DFT results

With r2SCAN meta-GGA, we obtain for an In atom (bonded to 7 O; to 6 O without the defect; 3.11 Å from the defect) at interstitial H (charge +1; as a hydroxyl; nearest metals Zn at 2.5 Å, In at 2.6 Å, In at 2.6 Å, In at 2.7 Å and Ga at 2.9 Å) in amorphous InGaZnO4 with a low mass density of 5.53 g cm⁻³ (remark: not checked against measurements; a learned potential made the glass; without the cell's charged background, about 0.2 eV higher per unit of positive charge; with the core hole its sign may differ) an initial-state In 1s binding-energy shift (relative to its element's mean in the defect-free film) of 0.23 eV and an initial-state In 1s binding-energy shift (relative to the same atom without the defect) of 0.04 eV.

With r2SCAN meta-GGA, we obtain for an In atom (bonded to 4 O; 3.06 Å from the defect) at an O vacancy (charge 0; the missing O was bonded to 3 In; nearest metals In at 1.8 Å, In at 2.3 Å, In at 2.3 Å, In at 3.1 Å and In at 3.6 Å) in amorphous In-Ga-Zn oxide (In:Ga:Zn = 10:1:1) (remark: not checked against measurements; a learned potential made the glass; it may ionize in a larger cell; with the core hole its sign may differ) an initial-state In 1s binding-energy shift (relative to its element's mean in the defect-free film) of 0.53 eV and an initial-state In 1s binding-energy shift (relative to the same atom without the defect) of -0.10 eV.